Simulation summary

A C atom (in C6H19AlN3; bonded to 3 H and N; C-N 1.48 Å; one of 2 alike) of reacted Al(NMe2)3 (turned into C6H19AlN3 (with H from the slab, on Al and O)) on a-Al2O3 with OH coverage of 7.2 nm⁻² (surface coverage 0.90 nm⁻²) was studied in r²SCAN ΔSCF on r²SCAN+rVV10 geometries (remark: its lab check passed, but had no case like this; one small patch, and a learned potential made the glass; the surface is metastable, as it has a lower form; other products may be lower), where its C 1s core ionization energy (relative to the vacuum level of the surface with no adsorbate, calibrated using one experimental peak) equals 291.86 eV.
A C atom (in C10H9ClHf; bonded to 2 C and Hf, and to 2 Mo of the surface) of reacted HfCp2Cl2 (split into C10H9ClHf (on Mo), H (on Mo) and Cl (on Mo)) on clean Mo(110) surface (surface coverage 0.89 nm⁻²) was studied in RPBE ΔSCF on r²SCAN+rVV10 geometries (remark: its lab check passed, but had no case like this; other products may be lower), where its carbon 1s electron binding energy below the Fermi level after calibration against a single experimental peak equals 284.20 eV.
A C atom (in C2H6N; bonded to 3 H and N; one of 6 alike) of reacted Sn(NMe2)4 (split into C2H6NSn (on Si and Ti), 2 × C2H6N (on Ti) and C2H6N (on Si)) on bare C54-phase TiSi2(001) (surface coverage 0.64 nm⁻²) was studied in PBEsol ΔSCF on r²SCAN+rVV10 geometries (remark: its lab check passed, but had no case like this; the thin slab distorts; the surface is metastable, as it has a lower form; other products may be lower), where its carbon 1s electron binding energy below the Fermi level after calibration against a single experimental peak equals 285.44 eV.
Within r²SCAN ΔSCF on r²SCAN+rVV10 geometries, a C atom (in C5H8O2; bonded to H and 2 C) of reacted acetylacetone (enol) (inserted into a surface Si-Si bond) on Si(100)(2×1) with 0.5 ML OH and 0.5 ML H paired on each dimer, with OH confined to one side of the row (surface coverage 0.85 nm⁻²) (remark: other products may be lower) is found to have a C 1s core ionization energy (relative to the vacuum level of the surface with no adsorbate, calibrated using one experimental peak) of 288.60 eV.
A C atom (in C2H5O; bonded to 3 H and C) of reacted Si(OEt)4 (split into C6H15O3Si (on O) and C2H5O (on Si)) on dehydrated amorphous SiO2 with strained, exposed Si sites and 1.4 free OH/nm² (surface coverage 0.69 nm⁻²) was studied in PBEsol ΔSCF on r²SCAN+rVV10 geometries (remark: its lab check passed, but had no case like this; one small patch, and a learned potential made the glass; the surface is metastable, as it has a lower form; other products may be lower), where its C 1s core ionization energy (relative to the vacuum level of the surface with no adsorbate, calibrated using one experimental peak) equals 290.58 eV.
A C atom (in C11H13Hf; bonded to H, 2 C and Hf; one of 10 alike) of reacted HfCp2Me2 (split into C11H13Hf (on O) and CH3 (on Ru)) on Ru(0001) with a quarter monolayer of atomic oxygen adsorbed at hcp hollows in a (2×2) arrangement (surface coverage 0.99 nm⁻²) was studied in r²SCAN ΔSCF on r²SCAN+rVV10 geometries (remark: its lab check passed, but had no case like this; other products may be lower), where its carbon 1s electron binding energy below the Fermi level after calibration against a single experimental peak equals 284.72 eV.
A C atom (bonded to O and Mo; one of 3 alike) of intact adsorbed Mo(CO)6 on clean Ir(111) surface (surface coverage 0.98 nm⁻²) was studied in r²SCAN ΔSCF on r²SCAN+rVV10 geometries (remark: its lab check passed, but had no case like this; at best metastable, as a reacted form is lower), where its carbon 1s electron binding energy below the Fermi level after calibration against a single experimental peak equals 285.64 eV.
A C atom (bonded to H and 2 C; one of 5 alike) of intact adsorbed aniline on bare amorphous InGaZnO4 substrate (surface coverage 0.86 nm⁻²) was studied in r²SCAN ΔSCF on r²SCAN+rVV10 geometries (remark: its lab check passed, but had no case like this; one small patch, and a learned potential made the glass), where its C 1s core ionization energy (relative to the vacuum level of the surface with no adsorbate, calibrated using one experimental peak) equals 290.82 eV.